Calculated properties

Formula, System, Theory, Molecular deformation energy on adsorption [eV]
NiCp2 adsorbed on α-quartz SiO2(0001) with 9.7 geminal silanols per nm², "adsorbed without dissociation, 0.70/nm²", r2SCAN+rVV10, 0.01